{"compound": "rhombohedral Ni3Pt", "space_group": "R-3m", "system": "(11-20) face, film 3.9 angstroms in thickness", "method": "PBEsol+DMFT", "largest long-lived d-shell local moment in the paramagnetic state [Bohr magnetons]": 0.704, "maximum short-time (τ = 0) d-shell moment [Bohr magnetons]": 1.046, "quasiparticle mass enhancement factor m*/m_b": 3.390}
{"compound": "monoclinic Co2Ge3O8", "space_group": "C2/m", "system": "(100) face, film 9.5 angstroms in thickness", "method": "HSE", "magnetic moment per atom [μB/atom]": 0.46}